Computed values

Compound  Case  Method  Remark  Result
reaction AlCl* → Al* + Cl* on Al/Rh-terminated RhAl(110) precovered with 5.9 Cl per nm²  in-plane cell area 1.01 nm²  rev-vdW-DF2  this method puts whole depositions too far uphill; an adsorbed state may be short-lived  reaction energy E<sub>rxn</sub>, non-interacting separate adsorbates 1.26 eV
(2×1)-reconstructed Si<sub>0.5</sub>Ge<sub>0.5</sub>(100) surface with each dimer atom terminated by one hydrogen atom  etch step (*Si)Ge(OH)3 + H2O(g) + H2O(g) → *SiH + Ge(OH)4(g) + H2O(g) (H2O breaking the last Ge-Si back bond, with a second H2O as the proton's relay; once the site has reacted with 2 H2O), scission of the 2.39 Å bond at the Ge with starting bonds Ge-O 1.78, 1.79, 1.80 Å and Ge-Si 2.39 Å, in-plane cell area 1.22 nm²  r2SCAN+rVV10  not checked against measurements; may include the relief of strain in an etched pit; one random arrangement of the alloy  energy of reaction for infinitely separated reactants and products 0.14 eV; ΔE (separated reactants → adsorbed products) -0.82 eV; E<sub>des</sub> (both gaseous products together) 0.96 eV
forward step Co(Me-amd)* + O* → Co* + CH<sub>3</sub>NC(CH<sub>3</sub>)(O)NCH<sub>3</sub>* over Co(0001)  Me-amd: N,N'-dimethylacetamidinate  rev-vdW-DF2  this method puts whole depositions too far uphill  reaction energy E<sub>rxn</sub>, non-interacting separate adsorbates 1.29 eV
reaction HCOOH* → HCO* + OH* on Ir(211) precovered with 1.6 hfac per nm²  1.82 nm² cell, hfac: hexafluoroacetylacetonate  rev-vdW-DF2  not checked against measurements  reaction energy E<sub>rxn</sub>, non-interacting separate adsorbates -0.54 eV
hydroxylated wurtzite ZnO(0001) (5.6 bridging OH nm⁻²)  reaction OH* + phenol → OPh* + H2O (surface group's replacement), A = 1.08 nm² per surface cell  RPBE//r2SCAN+rVV10  not checked against measurements; the polar slab has an unscreened field; the product isn't quite the equation's  E<sub>rxn</sub> (separated products vs. separated reactants) 0.20 eV; ΔE<sub>rxn</sub> from the separated reactants to the adsorbed products, prior to desorption -0.56 eV; product desorption energy 0.76 eV
the reaction Ni(tmeda)* → Ni* + tmeda* on Si-terminated NiSi2(111) precovered with 15.6 Ni per nm²  1.15 nm² cell, tmeda: tetramethylethylenediamine  r2SCAN+rVV10//rev-vdW-DF2  this method puts whole depositions too far uphill  reaction energy E<sub>rxn</sub>, non-interacting separate adsorbates -0.04 eV
amorphous CaMgSi2O6  reaction Ca-O + H2 → Ca-H + H-O of one molecule with one Ca-O bond, lowest found in a search over such bonds  PBE0-D3(BJ) on r2SCAN+rVV10 geometries  the same calculation in r2SCAN+rVV10 missed its lab check on reaction energies; a learned potential made the glass; the search is unsure in glasses with a metal  energy of the product minus that of the free molecule plus the empty glass 0.67 eV
reaction CH<sub>3</sub>C(O)O* + O* → CH<sub>2</sub>C(O)O* + OH* on the Pt(111) surface  -  rev-vdW-DF2  not checked against measurements  reaction energy E<sub>rxn</sub>, non-interacting separate adsorbates 0.63 eV